Simulation summary

DFT-LDA predicts that Pb$_4$CdSTe$_4$ (R$\bar{3}$m) has a calculated smallest direct gap of 0.598 eV.
r2SCAN+D4 predicts that NaAlS$_2$ (R$\bar{3}$m) has an electron effective mass of 0.28 m_e.
PBEsol on HSE06 bands + SOC predicts that LiHfRhGe (F-43m) has an electron mobility at 300 K (mean over directions) of 43.15 cm²/(V s) and a hole mobility at 300 K (mean over directions) of 87.65 cm²/(V s).
GGA-PBEsol gives CuGeTe (Pmn2$_1$) a resistivity at 300 K of 31.4 μΩ cm.